First-principles data

At the r²SCAN+rVV10 level, AgGa2AsSe2 (I-4m2) shows a bulk/shear modulus ratio of 2.78, a longitudinal sound velocity vL of 4.14 km/s, a vt of 2.04 km/s, a mean acoustic wave velocity of 2.29 km/s, a Debye temperature TD of 237 K and a κ_min of 0.55 W/m·K. At the r2SCAN meta-GGA level, Zr2CuIn (P4/mmm) shows a wavelength of the dip in R(λ) of 390 nm and a R_min at the reflectivity dip of 42 %. At the r²SCAN+U level, Ni3(PO4)2 (Cmce) shows a conduction-band density-of-states effective mass of 4.2 m_e, a conduction-band effective DOS at 300 K of 2.2e+20 cm^-3, a splitting between the lowest CB and the next like-spin CB of 0.00 eV, a spin splitting between the conduction band edges of 0.23 eV, a hole effective mass of 4.2 m_e and a density-of-states mass md* for holes of 3.1 m_e. According to r2SCAN meta-GGA, Mg3Rh3In2 (Pmmm) has an ε2 at 3 eV excluding the intraband (Drude) term of 8.9 and an ε2 at 5 eV excluding the intraband (Drude) term of 7.5. At the r2SCAN meta-GGA level, Y2Ir5Zn5 (Pmmm) shows an ε2 at 3 eV excluding the intraband (Drude) term of 10 and an ε2 at 5 eV excluding the intraband (Drude) term of 7.3. At the r²SCAN shifted to the HSE06 gap level, Ba2LaF7 (Cm) shows a static refractive index n(0) of 1.54, an ε∞ of 2.38, an index of refraction n for 589 nm light of 1.55, a birefringence in the long-wavelength limit of 0.007, a birefringence Δn at 589 nm of 0.008 and an Abbe number of 97. At the r2SCAN meta-GGA level, YMgNi10 (Pmmm) shows a formation energy from the elements of -0.1 eV per atom. According to r2SCAN meta-GGA, SrZn12 (I4/mmm) has an optical dielectric constant (real part, 633 nm) of -22 and an optical dielectric constant (imaginary part, 633 nm) of 36. At the r2SCAN meta-GGA level, MgAgGa2 (P4/mmm) shows an ε2 at 3 eV excluding the intraband (Drude) term of 11 and an ε2 at 5 eV excluding the intraband (Drude) term of 2.6. According to r²SCAN+rVV10, Er(NO3)3 (P21/c) has a hole effective mass at 2° from the c axis of 6.5 m_e, an effective hole mass parallel to b of 13 m_e and a hole effective mass at 2° from the a* axis of 28 m_e. At the r²SCAN+rVV10 level, La4As2PSe (P2/m) shows an ε2 at 0.5 eV excluding the intraband (Drude) term of 1.5, an ε2 at 0.75 eV excluding the intraband (Drude) term of 0.35, an ε2 at 1 eV excluding the intraband (Drude) term of 0.19, an ε2 at 1.25 eV excluding the intraband (Drude) term of 0.35, an ε2 at 1.5 eV excluding the intraband (Drude) term of 1.4 and an ε2 at 2 eV excluding the intraband (Drude) term of 5.8. At the r2SCAN meta-GGA level, La2Rh4Ge3Bi (P-4m2) shows a mean Bader atomic volume of lanthanum of 21.3 Å3, a mean Bader atomic volume of rhodium of 20.4 Å3, a mean Bader atomic volume of germanium of 17.1 Å3 and a mean Bader atomic volume of bismuth of 22.1 Å3. According to r²SCAN+rVV10, HgPaCl4 (Imma) has a formation energy from the elements of -1.8 eV per atom. At the r²SCAN + SOC level, ordered Ba0.5Ca0.5Se (P6_3/mmc) shows a valence-band spin-splitting energy of 0.00 meV, a valence-band spin-splitting strength αv of 0.00 eV Å, a conduction-electron spin splitting of 0.00 meV and a conduction band spin splitting parameter αc of 0.00 eV Å. According to r2SCAN meta-GGA, CaPd8Al4 (I4/mmm) has a formation energy from the elements of -0.8 eV per atom. At the r2SCAN meta-GGA level, TaVW4 (P4/mmm) shows a formation energy from the elements of -0.1 eV per atom.